DFT results

We ran r2SCAN on Al in place of Si at the MoSi2(110) (tetragonal) / TiN(111) (Ti-terminated) coincidence interface (area per solute 0.71 nm², supercell with 4:9 surface cells, rotation angle 0.1°, in-plane strains in TiN of 0.9% and 0.6%) (remark: not checked against measurements; an idealized interface, with no sites tried inside the TiN; the conductor would break within itself first) and found that its surface segregation energy of a substitutional solute from bulk MoSi2 onto the MoSi2 fracture surface (< 0 when bound) is -0.32 eV.

We ran r2SCAN on P substituting for Si at the coincidence interface of tetragonal MoSi2(110) with Si-terminated 3C-SiC(111) (area per solute 0.71 nm², supercell with 4:9 surface cells, rotation angle 0.1°, in-plane strains in SiC of -2% and -2.3%) (remark: not checked against measurements; an idealized interface, with no sites tried inside the SiC) and found that its surface segregation energy of a substitutional solute from bulk MoSi2 onto the MoSi2 fracture surface (< 0 when bound) is -0.45 eV.